Calculated properties

[DFT-LDA] Cd2Zn3Te5 in R3m: average electron effective mass = 0.07 m_e
[GFN1-xTB (tight binding)] α-Si3N4, (0001) plane strained biaxially by +1.5%: average electron effective mass = 0.81 m_e; vs observed: Si3N4 (amorphous): electron mass 0.5 m_e (film, approximate value)
[GGA-PBEsol] GaAl2B2N5 in R3m: average electron effective mass = 0.40 m_e
[GGA-PBEsol] Sr2ZrTiO6 in P4/mmm: average electron effective mass = 0.58 m_e
[GGA-PBEsol] Cs2Pb2Cl3Br3 in P-4m2: average electron effective mass = 0.22 m_e
[r²SCAN] KGaSe2 in I-42d: average electron effective mass = 0.31 m_e
[PBEsol+D3] Cs2PbO3 in Cmc21, at a pressure of 1 GPa: average electron effective mass = 0.46 m_e
[GGA-PBEsol] Y3In2Al3N8 in Cm, (001) plane strained biaxially by -1.6% (remark: doubtful): average electron effective mass = 0.50 m_e
[PBE+U] LaCuOS in P4/nmm: average electron effective mass = 0.35 m_e
[GGA-PBE] Li2PdSe2 in Immm: average electron effective mass = 0.28 m_e
[GGA-PBEsol] NbVO5 in Cm: average electron effective mass = 1.22 m_e
[r²SCAN+rVV10] In6Al2P7As in P3m1, same cell size and shape as Ga6Al2P7As: average electron effective mass = 0.36 m_e
[r²SCAN] Ce2YLuO6 in Pm: average electron effective mass = 2.03 m_e
[AM05] PbSi5N8 in Pm: average electron effective mass = 0.62 m_e
[GGA-PBE] Pb2ZrHfO6 in Pmm2, [001] axis strained uniaxially by -0.8%: average electron effective mass = 0.33 m_e
[GGA-PBE] Sc2Ge2Te5 in P-3m1, at a pressure of 2 GPa: average electron effective mass = 0.43 m_e
[AM05] MgZn4O5 in I-4m2: average electron effective mass = 0.20 m_e
[GGA-PBE] Pb2HfSnO6 in I4mm: average electron effective mass = 0.32 m_e
[rev-vdW-DF2] Ga2PBr in P-6m2: average electron effective mass = 0.73 m_e
[revPBE] Ag2TaNbO6 in Amm2: average electron effective mass = 0.72 m_e
[DFT-LDA] Sr2TiSnO6 in P4/mmm, +1.12% shear deformation between [001] and [100] (remark: doubtful): average electron effective mass = 1.63 m_e
[GGA-PBEsol] cubic pyrochlore Cd2Nb2O7: average electron effective mass = 0.32 m_e
[GGA-PBEsol] Bi5SbSeTe8, free-standing 2D crystal, biaxially strained in plane by +1%: average electron effective mass = 0.09 m_e
[GGA-PBE] Pb2ZrTiO6 in Pmm2, (001) plane strained biaxially by -0.75% (remark: doubtful): average electron effective mass = 1.05 m_e
[GGA-PBE] HfZr3O8 in P-4m2, +1.5% biaxial strain in the (001) plane: average electron effective mass = 0.85 m_e
[DFT-LDA] KTlTeCl6 in P4/nmm: average electron effective mass = 0.42 m_e
[DFT-LDA] Pb2AlNbO6 in Pmm2, (001) plane strained biaxially by -1.5% (remark: doubtful): average electron effective mass = 0.86 m_e
[GLLB-SC] HfSi4C5 in Cm: average electron effective mass = 0.54 m_e
[optB86b-vdW] InGaS2 in P-6m2: average electron effective mass = 0.16 m_e
[r²SCAN] In5GaN6 in R3 (remark: doubtful: the gap is so narrow that the bands may be inverted): average electron effective mass = 0.04 m_e
[PBE+D3] Zn4SbB3O10 in Cm, on the lattice of Cd4SbB3O10: average electron effective mass = 1.00 m_e
[GGA-PBEsol] Zn8S2Se3Te3 in Pm: average electron effective mass = 0.08 m_e